First-principles data

Task: estimate the r²SCAN result for C on Si's site next to N on Si's site in diamond cubic Si (space group Fd-3m) (charge -1) (remark: such values missed their lab check; one k-point can split like atoms by about 0.3 eV; the frozen core may make Si's shifts 10 to 20% too large).
Answer: initial-state Si 2p binding-energy shift from the perfect crystal (mean over 3 atoms 2.7 Å from the defect's centre) 0.58 eV, initial-state Si 2p binding-energy shift from the perfect crystal (mean over 3 atoms 2.8 Å from the defect's centre) -0.14 eV, initial-state Si 2p binding-energy shift from the perfect crystal (mean over 2 atoms 3.8 Å from the defect's centre) -0.13 eV, initial-state Si 2p binding-energy shift from the perfect crystal (mean over 3 atoms 4.8 Å from the defect's centre) -0.33 eV, initial-state Si 2p binding-energy shift from the perfect crystal (mean over 3 atoms 4.9 Å from the defect's centre) -0.49 eV and initial-state Si 2p binding-energy shift from the perfect crystal (mean over 2 atoms 5.6 Å from the defect's centre) -0.35 eV